Computed values

formula; space group; theory; V/N [Å^3/atom]
tantalum niobium selenide (TaNb2Se5); Cmcm; r²SCAN+rVV10; 21.2